Computed values

| Crystal | System | Method | Remark | Result |
|---|---|---|---|---|
| R3m-phase InGaZnO$_4$ doped on the Ga site at Se/(Se + Ga) = 11.1 at.% (1.4×10²¹ Se atoms/cm³) | Ga and Zn on separate crystal planes, periodically arranged neutral dopants, cell fixed to the undoped r2SCAN one, site point group m, spin-orbit interaction omitted | TASK on r²SCAN geometries | not checked against measurements; another form is close in energy, and other methods may prefer it | theoretical VBM-referenced mean energy of the in-gap impurity band (IB) for majority spin 0.91 eV; theoretical lower edge of the majority-spin in-gap impurity band relative to the VBM 0.86 eV; theoretical upper edge of the majority-spin impurity band in the gap, measured from the valence band maximum 0.94 eV; electron occupancy of the in-gap impurity band in the majority-spin channel 100 %; Se character of the majority-spin in-gap impurity band 44 %; contribution from the neighbours of Se to the impurity band in the band gap (majority spin) 37 % |
| Zn$_2$SnO$_4$ (P$_{4122}$) with 12.5% of the Sn sites occupied by Mo (1.5×10²¹ cm⁻³) | neutral dopants in a periodic supercell, undoped r2SCAN lattice parameters, without SOC | LAK on r²SCAN geometries | not checked against measurements | theoretical VBM-referenced mean energy of the in-gap impurity band (IB) for majority spin 1.66 eV; theoretical lower edge of the majority-spin in-gap impurity band relative to the VBM 1.56 eV; theoretical upper edge of the majority-spin impurity band in the gap, measured from the valence band maximum 1.76 eV; electron occupancy of the in-gap impurity band in the majority-spin channel 100 %; Mo character of the majority-spin in-gap impurity band 72 %; contribution from the neighbours of Mo to the impurity band in the band gap (majority spin) 17 % |
| 2H-MoSe$_2$ (P63/mmc) substitutionally doped with tin to 6.7×10²⁰ cm⁻³ (4.17% of the molybdenum sites) | layered bulk, neutral dopants in a periodic supercell, undoped r2SCAN+rVV10 lattice parameters, without SOC | TASK on r²SCAN+rVV10 geometries | not checked against measurements | theoretical VBM-referenced mean energy of the in-gap impurity band (IB) for majority spin 1.11 eV; theoretical lower edge of the majority-spin in-gap impurity band relative to the VBM 0.90 eV; theoretical upper edge of the majority-spin impurity band in the gap, measured from the valence band maximum 1.20 eV; electron occupancy of the in-gap impurity band in the majority-spin channel 0.0 %; Sn character of the majority-spin in-gap impurity band 0.0 %; contribution from the neighbours of Sn to the impurity band in the band gap (majority spin) 2 % |
| Si$_3$Ge (P-4m2) doped with vanadium to 7.5×10²⁰ cm⁻³ (6.25% of the germanium sites) | periodically doped ordered alloy, neutral impurities, r2SCAN cell parameters from before doping, excluding SOC | HSE06 on r²SCAN geometries | not checked against measurements | theoretical VBM-referenced mean energy of the in-gap impurity band (IB) for majority spin 1.02 eV; theoretical lower edge of the majority-spin in-gap impurity band relative to the VBM 0.76 eV; theoretical upper edge of the majority-spin impurity band in the gap, measured from the valence band maximum 1.17 eV; electron occupancy of the in-gap impurity band in the majority-spin channel 0.0 %; V character of the majority-spin in-gap impurity band 74 %; contribution from the neighbours of V to the impurity band in the band gap (majority spin) 3 % |